Computed values

1. MgCd2ZnO4 in C2/m, (010) surface, 6.3 Å film: r2SCAN+rVV10 electron affinity 4.55 eV
2. KHSe3 (1 0 0) in No. 2, 18.9 Å thin film: DFT (LDA) electron affinity 4.11 eV
3. Zn6S5Te (1 0 0) in No. 5, 5.8 Å thin film: DFT-r2SCAN electron affinity 3.46 eV
4. SrI2 (0 1 0) in No. 61, 7.6 Å thin film: HISS electron affinity 2.37 eV
5. KRhSe2 (10-10) in No. 164, 16.5 Å thin film: HISS+SOC electron affinity 2.26 eV
6. AgBiF4 (1 0 1) in No. 123, 13.0 Å thin film: DFT-HSE06 electron affinity 3.60 eV
7. AlBNP (11-20) in No. 156, 9.5 Å thin film: DFT-PBEsol electron affinity 3.53 eV
8. fluorite NpO2 (1 1 0), 3.8 Å thin film: DFT-HSE06 electron affinity 2.36 eV
9. Hf3TiS5Se3, neutral V_Hf (site 2 of 3) in a sheet, simulation box of 36 atoms: DFT-r2SCAN (remark: doubtful) electron affinity 5.12 eV
10. Y2OS2 in P21/c, (001) surface, 10.1 Å film: DFT-r2SCAN electron affinity 3.32 eV
11. HfZrS2Se2, Te_S (next to 2 Hf and 1 Zr) in a sheet, site fraction 1/12: DFT-PBEsol (remark: doubtful) electron affinity 5.13 eV
12. YNbO4 (0 1 0) in No. 13, 10.8 Å thin film: DFT-PBEsol electron affinity 3.88 eV